Computed values

r²SCAN+rVV10 with HSE06 band edges run on HfS2/ZrSe2 bilayer (remark: this method failed a lab check: barrier for holes) finished: valence band offset E_v(ZrSe2) − E_v(HfS2) = 0.873 eV
r²SCAN+rVV10 with HSE06 band edges run on BiI3/Sb2Te3 bilayer (remark: this method failed a lab check: barrier for holes) finished: valence band offset E_v(Sb2Te3) − E_v(BiI3) = 1.62 eV
r²SCAN+rVV10 with HSE06 band edges run on SnS on arsenene (remark: this method failed a lab check: barrier for holes) finished: valence band offset E_v(arsenene) − E_v(SnS) = -0.532 eV
r²SCAN+rVV10 with HSE06 band edges run on ZrSe2/PdS2 bilayer (remark: this method failed a lab check: barrier for holes) finished: valence band offset E_v(PdS2) − E_v(ZrSe2) = -0.264 eV
r²SCAN+rVV10 with HSE06 band edges run on PtS2 on MoSSe (remark: this method failed a lab check: barrier for holes) finished: valence band offset E_v(MoSSe) − E_v(PtS2) = 1.24 eV
r²SCAN+rVV10 with HSE06 band edges run on WS2/MoTe2 bilayer (remark: this method failed a lab check: barrier for holes) finished: valence band offset E_v(MoTe2) − E_v(WS2) = 0.738 eV
r²SCAN+rVV10 with HSE06 band edges run on WSe2 on Mo0.25W0.75Te2 (remark: this method failed a lab check: barrier for holes) finished: valence band offset E_v(Mo0.25W0.75Te2) − E_v(WSe2) = 0.371 eV
r²SCAN+rVV10 with HSE06 band edges run on PtS2/SiH bilayer (remark: this method failed a lab check: barrier for holes) finished: valence band offset E_v(SiH) − E_v(PtS2) = 1.36 eV
r²SCAN+rVV10 with HSE06 band edges run on PtS2/PtTe2 bilayer (remark: this method failed a lab check: barrier for holes) finished: valence band offset E_v(PtTe2) − E_v(PtS2) = 2.16 eV
r²SCAN+rVV10 with HSE06 band edges run on Mo0.75W0.25Se2 on WS2 (remark: this method failed a lab check: barrier for holes) finished: valence band offset E_v(WS2) − E_v(Mo0.75W0.25Se2) = -0.309 eV
r²SCAN+rVV10 with HSE06 band edges run on TiNBr/GaS bilayer (remark: this method failed a lab check: barrier for holes) finished: valence band offset E_v(GaS) − E_v(TiNBr) = 0.132 eV
r²SCAN+rVV10 with HSE06 band edges run on ZrS2 on HfS2 (remark: this method failed a lab check: barrier for holes) finished: valence band offset E_v(HfS2) − E_v(ZrS2) = 0.107 eV
r²SCAN+rVV10 with HSE06 band edges run on HfS2/PdS2 bilayer (remark: this method failed a lab check: barrier for holes) finished: valence band offset E_v(PdS2) − E_v(HfS2) = 0.636 eV
r²SCAN+rVV10 with HSE06 band edges run on PtSeS on Mo0.5W0.5Se2 (remark: this method failed a lab check: barrier for holes) finished: valence band offset E_v(Mo0.5W0.5Se2) − E_v(PtSeS) = 1.18 eV
r²SCAN+rVV10 with HSE06 band edges run on MoTeS on MoSe2 (remark: this method failed a lab check: barrier for holes) finished: valence band offset E_v(MoSe2) − E_v(MoTeS) = 0.568 eV
r²SCAN+rVV10 with HSE06 band edges run on SiH/HfSe2 bilayer (remark: this method failed a lab check: barrier for holes) finished: valence band offset E_v(HfSe2) − E_v(SiH) = -0.348 eV
r²SCAN+rVV10 with HSE06 band edges run on WS2 on WSeS (remark: this method failed a lab check: barrier for holes) finished: valence band offset E_v(WSeS) − E_v(WS2) = -0.0542 eV
r²SCAN+rVV10 with HSE06 band edges run on HfS2 on Mo0.5W0.5Se2 (remark: this method failed a lab check: barrier for holes) finished: valence band offset E_v(Mo0.5W0.5Se2) − E_v(HfS2) = 1.40 eV
r²SCAN+rVV10 with HSE06 band edges run on ZrSSe/MoS2 bilayer (remark: this method failed a lab check: barrier for holes) finished: valence band offset E_v(MoS2) − E_v(ZrSSe) = 0.108 eV
r²SCAN+rVV10 with HSE06 band edges run on ZrSe2/TeO2 bilayer (remark: this method failed a lab check: barrier for holes) finished: valence band offset E_v(TeO2) − E_v(ZrSe2) = -0.639 eV
r²SCAN+rVV10 with HSE06 band edges run on BiOBr/HfSeS bilayer (remark: this method failed a lab check: barrier for holes) finished: valence band offset E_v(HfSeS) − E_v(BiOBr) = 1.77 eV
r²SCAN+rVV10 with HSE06 band edges run on MoS2 on MoTeSe (remark: this method failed a lab check: barrier for holes) finished: valence band offset E_v(MoTeSe) − E_v(MoS2) = 0.459 eV
r²SCAN+rVV10 with HSE06 band edges run on SiH/SnS2 bilayer (remark: unreliable, as it has next to no gap; this method failed a lab check: barrier for holes) finished: valence band offset E_v(SnS2) − E_v(SiH) = -1.83 eV
r²SCAN+rVV10 with HSE06 band edges run on MoTeS/PtSSe bilayer (remark: this method failed a lab check: barrier for holes) finished: valence band offset E_v(PtSSe) − E_v(MoTeS) = 0.125 eV